Calculated properties

Task: estimate the LAK result for the point defect Hf_{Mo} in Mo2WTa (Fm-3m, cubic) (sublattice concentration 1/16).
Answer: DOS within ~0.4 eV of EF 0.479 states/eV per atom

Q: What does DFT (PBEsol) give for the point defect W_{Ta} in TaTiC2 (R-3m, rhombohedral) (sublattice concentration 1/8)?
A: The DOS within ~0.4 eV of EF is 0.299 states/eV per atom.

Task: estimate the PW91 result for the point defect Au_{Ag} in silver (Ag) (sublattice concentration 1/27) (remark: doubtful).
Answer: DOS within ~0.4 eV of EF 0.268 states/eV per atom

Q: What does DFT (PBE) give for body-centered cubic magnesium?
A: The DOS within ~0.4 eV of EF is 0.457 states/eV per atom, the C11 is 32.20 GPa, the C12 is 36.17 GPa and the C44 is 35.20 GPa.

Q: What does DFT-LDA give for the point defect P_{Ge} (site 3 of 3) in SnSi4C2Ge3 (Cm, monoclinic) (sublattice concentration 1/9)?
A: The DOS within ~0.4 eV of EF is 0.104 states/eV per atom.

Q: What does DFT (PBEsol) give for PtPdNa4As4 (C2/m, monoclinic)?
A: The DOS within ~0.4 eV of EF is 0.181 states/eV per atom.

Task: estimate the DFT (PBEsol) result for CoNiIn2 (P4/mmm).
Answer: DOS within ~0.4 eV of EF 0.601 states/eV per atom, degree of spin polarisation around EF -12.49 % and maximum site-projected spin moment 0.733 Bohr magnetons

Q: What does rSCAN give for a neutral H vacancy in ε-HfH2 (I4/mmm) (48-atom cell)?
A: The DOS within ~0.4 eV of EF is 0.194 states/eV per atom.

Q: What does PBE+D3(BJ) give for ZnCdTe2 (P4/mmm)?
A: The DOS within ~0.4 eV of EF is 0.398 states/eV per atom.

Task: estimate the DFT (PBEsol) result for Li substituting for Mg in B2 MgSc (Pm-3m) (1 in 16).
Answer: DOS within ~0.4 eV of EF 1.137 states/eV per atom

Task: estimate the PBE+rVV10L result for a neutral Si vacancy (site 2 of 2) in VWSi2C4 (P3m1) (32-atom cell).
Answer: DOS within ~0.4 eV of EF 0.334 states/eV per atom

Q: What does DFT (PBEsol) give for Ni2AgTe4 (Fd-3m)?
A: The DOS within ~0.4 eV of EF is 0.624 states/eV per atom.

Task: estimate the PBE+D3(BJ) result for BeCd2 (C2/c).
Answer: DOS within ~0.4 eV of EF 0.264 states/eV per atom

Task: estimate the DFT (PBEsol) result for Ga3Mg (P63/mmc, hexagonal) (remark: doubtful).
Answer: DOS within ~0.4 eV of EF 0.416 states/eV per atom

Task: estimate the r2SCAN+D3(BJ) result for the neutral point defect V_{Th} in GaIrTh (P31m, trigonal) (supercell of 27 atoms).
Answer: DOS within ~0.4 eV of EF 0.632 states/eV per atom

Task: estimate the DFT (PBE) result for the point defect P_{O} (next to 1 Ir) in IrBa2O4 (I4/mmm, tetragonal) (sublattice concentration 1/20).
Answer: DOS within ~0.4 eV of EF 0.489 states/eV per atom

Q: What does DFT (r2SCAN) give for the point defect Pb_{Pt} in L11 PdPt (R-3m, rhombohedral) (sublattice concentration 1/16) (remark: doubtful)?
A: The DOS within ~0.4 eV of EF is 1.414 states/eV per atom.

Task: estimate the DFT (PBE) result for V6SiAs (Pm-3, cubic) (remark: doubtful).
Answer: DOS within ~0.4 eV of EF 0.936 states/eV per atom

Task: estimate the DFT (PBEsol) result for the neutral point defect La_{Gd} in GdLaH6 (R-3m, rhombohedral) (supercell of 32 atoms).
Answer: DOS within ~0.4 eV of EF 0.111 states/eV per atom, degree of spin polarisation around EF -79.43 %, net spin magnetic moment per cell 20.76 Bohr magnetons and maximum site-projected spin moment 6.877 Bohr magnetons

Task: estimate the DFT-LDA result for the point defect Ga_{Ni} in Al3NiPt (P3m1, trigonal) (sublattice concentration 1/6).
Answer: DOS within ~0.4 eV of EF 0.218 states/eV per atom

Q: What does PBE+D3(BJ) give for the point defect Zn_{Be} (13-fold site) in Au3Be4Cd (R3, rhombohedral) (with 12.5% zinc)?
A: The DOS within ~0.4 eV of EF is 0.195 states/eV per atom.

Q: What does PBEsol+D3(BJ) give for the point defect Al_{Si} (next to 1 Ge and 3 Si) in Si2CGe (R3m, rhombohedral) (sublattice concentration 1/14)?
A: The DOS within ~0.4 eV of EF is 0.163 states/eV per atom.

Q: What does LAK give for the neutral point defect C_{W} in WSiC2 (R3m, rhombohedral) (supercell of 28 atoms)?
A: The DOS within ~0.4 eV of EF is 0.341 states/eV per atom.

Task: estimate the DFT-LDA result for Se substituting for As in rock-salt AlAs (Fm-3m) (1 in 27) (remark: doubtful).
Answer: DOS within ~0.4 eV of EF 0.326 states/eV per atom

Task: estimate the DFT (PBE) result for HfN (Fm-3m).
Answer: DOS within ~0.4 eV of EF 0.280 states/eV per atom

Q: What does GFN1-xTB (tight binding) give for ReMo2WS8 (Imm2, orthorhombic) (remark: doubtful: it relaxed to a cell whose proportions differ from the given one's by over 8%)?
A: The DOS within ~0.4 eV of EF is 0.241 states/eV per atom.

Task: estimate the DFT (PBE) result for CoAuSi2 (Pmn21).
Answer: DOS within ~0.4 eV of EF 0.372 states/eV per atom

Task: estimate the r2SCAN+D3(BJ) result for the point defect Lu_{Hf} (6-fold site) in Hf2S2SeTe (P3m1, trigonal) (sublattice concentration 1/8).
Answer: DOS within ~0.4 eV of EF 0.196 states/eV per atom

Q: What does DFT (r2SCAN) give for the point defect Ag_{Pt} (next to 12 Pt) in AuPt7 (Fm-3m, cubic) (sublattice concentration 1/28)?
A: The DOS within ~0.4 eV of EF is 1.142 states/eV per atom.

Task: estimate the DFT (r2SCAN) result for the point defect Ga_{Si} in Co2ThSi2 (I4/mmm, tetragonal) (sublattice concentration 1/10).
Answer: DOS within ~0.4 eV of EF 0.637 states/eV per atom, net spin magnetic moment per cell 5.695 Bohr magnetons and maximum site-projected spin moment 0.673 Bohr magnetons

Q: What does DFT (r2SCAN) give for the neutral point defect V_{N} (next to 3 Hf and 3 Nb) in Nb2Hf3CN4 (R-3m, rhombohedral) (supercell of 40 atoms)?
A: The DOS within ~0.4 eV of EF is 0.311 states/eV per atom.

Task: estimate the DFT-LDA result for a neutral Pd vacancy in CoPdTe4 (P2/m) (24-atom cell).
Answer: DOS within ~0.4 eV of EF 0.524 states/eV per atom